Simulation summary

- CdZnSSe (Pmm2), +0.75% biaxial strain in the (100) plane: Stillinger-Weber (force field) lowest optical phonon at the zone centre (negative if imaginary) 126.4 cm⁻¹
- tetragonal ordered Hf0.5Ti0.5N (P4/mmm), +1.6% uniaxial strain along [110], other dimensions held: PET-OMat-S (machine-learned potential) lowest optical phonon at the zone centre (negative if imaginary) 188.9 cm⁻¹